Crystal; Symmetry; System; Theory; Remark; Result; lab value
tetragonal palladium(II) oxychloride (Pd2OCl2); #141; -; r2SCAN; -; "shear elastic modulus 13 GPa; E 37 GPa"; -
tetragonal CaZn2In2; #139; -; r2SCAN; -; "shear elastic modulus 28 GPa; E 72 GPa"; -
tetragonal ZnSb2; #92; -; HSE06; -; magnetic moment 0.00 Bohr magnetons per atom; -
HP3-silicon disulfide; -; -; r2SCAN+rVV10; -; "shear elastic modulus 23 GPa; E 56 GPa"; -
rhombohedral tricalcium silicate; #160; -; a fit to the RPA's screening (on r2SCAN's bands); -; screening wavenumber 1.41 Å⁻¹; -
cubic Ta4CN3; #221; -; r2SCAN; -; magnetic moment 0.00 Bohr magnetons per atom; -
orthorhombic Ge2SeS; #26; -; phonons at Γ and the response to a field (r2SCAN+rVV10); -; "DC dielectric constant specified in the AMSET settings 19.4; effective polar optical phonon energy 28 meV"; -
monoclinic Ti5NbC6; #12; -; r2SCAN, for the best-conducting or the mean polarisation; above a zero of ε1 at 1.02 eV that is too damped to count; energy ħω_pl of the lowest plasma resonance (highest-conductivity or mean polarisation) 12.34 eV; -
rhombohedral CdGa4P4S; #160; temperature: 300; Boltzmann equation in r2SCAN; -; "κl,avg at T = 300 K (r²SCAN) 23.0 W/(m K); minimum principal component of κph(300 K) from the BTE at the r²SCAN level 11.11 W/(m K); lattice thermal conductivity anisotropy ratio κ_max/κ_min at 300 K (BTE, r2SCAN) 2.61; r2SCAN Boltzmann-equation mean phonon linewidth relative to frequency at 300 K 0.65 %; relative coherence contribution to the lattice thermal conductivity at 300 K (BTE, r2SCAN) 0.49 %"; -
CuBe4N3; R-3m; -; MPB, on r2SCAN+rVV10 with the gap of HSE06; -; minimum wavelength for anomalous GVD in a waveguide 985 nm; -
Na3NbO4; P2/c; -; r2SCAN+rVV10; -; "ρ 3.95 g/cc; E_hull (compound itself excluded from the hull) 8 meV atom⁻¹; cohesion energy 5.16 eV per atom"; Na3NbO4 (cubic): density = 3.83 g/cm³
tetragonal thorium nitride bromide (ThNBr); #129; -; revTPSS; -; ΔEf -2.00 eV per atom; -